Computed values

Formula; Symmetry; System; Method; N(E) within ~0.2 eV of E_F [states/eV per atom]
(11-20)-oriented BeGeAs2 surface; R3m; 5.7 Å thick film; SCAN; 0.251